Computed values

Sn3S2Se4 [P3m1], -1% strain applied along the [0001] axis | DD-RSH-CAM | calculated direct band gap 1.851 eV
ordered Sn2.5Si1.5C [R3m] | HSE06 | calculated band gap 0.00 eV